At the r2SCAN shifted to the HSE06 gap level, Fr2Ga2Sb2O7 (P-3m1) shows a lowest photon energy with direct absorption coefficient α_dir ≥ 1 μm⁻¹ of 4.77 eV, a calculated blueshift of the absorption onset from the bandgap of 0.07 eV, a lowest photon energy with direct absorption coefficient α_dir ≥ 10 μm⁻¹ of 4.85 eV, an α_dir(589 nm) of 0.00 per μm and a maximum theoretical PV efficiency for a 0.5-micrometer-thick absorber (direct absorption only) of 0.0 %.
At the r2SCAN+rVV10 shifted to the HSE06 gap level, BaReCl6 (R-3) shows a lowest photon energy with direct absorption coefficient α_dir ≥ 1 μm⁻¹ of 3.06 eV, a calculated blueshift of the absorption onset from the bandgap of 0.16 eV, a lowest photon energy with direct absorption coefficient α_dir ≥ 10 μm⁻¹ of 3.25 eV, an α_dir(589 nm) of 0.00 per μm and a maximum theoretical PV efficiency for a 0.5-micrometer-thick absorber (direct absorption only) of 2.7 %.
According to r2SCAN shifted to the HSE06 gap, KAuH2F8 (C2/m) has a lowest photon energy with direct absorption coefficient α_dir ≥ 1 μm⁻¹ of 4.67 eV, a calculated blueshift of the absorption onset from the bandgap of 0.30 eV, a lowest photon energy with direct absorption coefficient α_dir ≥ 10 μm⁻¹ of 4.83 eV, an α_dir(589 nm) of 0.00 per μm and a maximum theoretical PV efficiency for a 0.5-micrometer-thick absorber (direct absorption only) of 0.0 %.
According to r2SCAN+U shifted to the HSE06 gap, NaCeCl4 (P-1) has a lowest photon energy with direct absorption coefficient α_dir ≥ 1 μm⁻¹ of 5.98 eV, a calculated blueshift of the absorption onset from the bandgap of 1.39 eV, a lowest photon energy with direct absorption coefficient α_dir ≥ 10 μm⁻¹ of 6.58 eV, an α_dir(589 nm) of 0.00 per μm and a maximum theoretical PV efficiency for a 0.5-micrometer-thick absorber (direct absorption only) of 0.0 %.
According to r2SCAN shifted to the HSE06 gap, NaBa3Y3Si6O20 (Ama2) has a lowest photon energy with direct absorption coefficient α_dir ≥ 1 μm⁻¹ of 6.95 eV, a calculated blueshift of the absorption onset from the bandgap of 0.47 eV, a lowest photon energy with direct absorption coefficient α_dir ≥ 10 μm⁻¹ of 7.72 eV, an α_dir(589 nm) of 0.00 per μm and a maximum theoretical PV efficiency for a 0.5-micrometer-thick absorber (direct absorption only) of 0.0 %.
At the r2SCAN shifted to the HSE06 gap level, Li3Mg2SbO6 (C2/m) shows a lowest photon energy with direct absorption coefficient α_dir ≥ 1 μm⁻¹ of 5.85 eV, a calculated blueshift of the absorption onset from the bandgap of 0.15 eV, a lowest photon energy with direct absorption coefficient α_dir ≥ 10 μm⁻¹ of 6.20 eV, an α_dir(589 nm) of 0.00 per μm and a maximum theoretical PV efficiency for a 0.5-micrometer-thick absorber (direct absorption only) of 0.0 %.
At the r2SCAN shifted to the HSE06 gap level, Bi2O(SeO4)2 (P-1) shows a lowest photon energy with direct absorption coefficient α_dir ≥ 1 μm⁻¹ of 4.60 eV, a calculated blueshift of the absorption onset from the bandgap of 0.06 eV, a lowest photon energy with direct absorption coefficient α_dir ≥ 10 μm⁻¹ of 5.18 eV, an α_dir(589 nm) of 0.00 per μm and a maximum theoretical PV efficiency for a 0.5-micrometer-thick absorber (direct absorption only) of 0.0 %.
According to r2SCAN+U+rVV10 shifted to the HSE06 gap, Mn5FeO12 (C2/m) has a lowest photon energy with direct absorption coefficient α_dir ≥ 1 μm⁻¹ of 3.21 eV, a calculated blueshift of the absorption onset from the bandgap of 0.23 eV, a lowest photon energy with direct absorption coefficient α_dir ≥ 10 μm⁻¹ of 3.46 eV, an α_dir(589 nm) of 0.00 per μm and a maximum theoretical PV efficiency for a 0.5-micrometer-thick absorber (direct absorption only) of 2.5 %.
At the r2SCAN shifted to the HSE06 gap level, Na2CuPt2O6 (C2/m) shows a lowest photon energy with direct absorption coefficient α_dir ≥ 1 μm⁻¹ of 4.04 eV, a calculated blueshift of the absorption onset from the bandgap of 0.61 eV, a lowest photon energy with direct absorption coefficient α_dir ≥ 10 μm⁻¹ of 4.33 eV, an α_dir(589 nm) of 0.00 per μm and a maximum theoretical PV efficiency for a 0.5-micrometer-thick absorber (direct absorption only) of 0.2 %.
At the r2SCAN+U shifted to the HSE06 gap level, La2CoGaO6 (R-3) shows a lowest photon energy with direct absorption coefficient α_dir ≥ 1 μm⁻¹ of 4.00 eV, a calculated blueshift of the absorption onset from the bandgap of 0.32 eV, a lowest photon energy with direct absorption coefficient α_dir ≥ 10 μm⁻¹ of 4.46 eV, an α_dir(589 nm) of 0.00 per μm and a maximum theoretical PV efficiency for a 0.5-micrometer-thick absorber (direct absorption only) of 0.1 %.
According to r2SCAN+rVV10 shifted to the HSE06 gap, Cs2PtBrCl5 (I4mm) has a lowest photon energy with direct absorption coefficient α_dir ≥ 1 μm⁻¹ of 3.45 eV, a calculated blueshift of the absorption onset from the bandgap of 0.55 eV, a lowest photon energy with direct absorption coefficient α_dir ≥ 10 μm⁻¹ of 3.81 eV, an α_dir(589 nm) of 0.00 per μm and a maximum theoretical PV efficiency for a 0.5-micrometer-thick absorber (direct absorption only) of 1.7 %.
According to r2SCAN shifted to the HSE06 gap, Hg2VO3(PO4) (Cm) has a lowest photon energy with direct absorption coefficient α_dir ≥ 1 μm⁻¹ of 3.90 eV, a calculated blueshift of the absorption onset from the bandgap of 0.52 eV, a lowest photon energy with direct absorption coefficient α_dir ≥ 10 μm⁻¹ of 3.94 eV, an α_dir(589 nm) of 0.00 per μm and a maximum theoretical PV efficiency for a 0.5-micrometer-thick absorber (direct absorption only) of 0.1 %.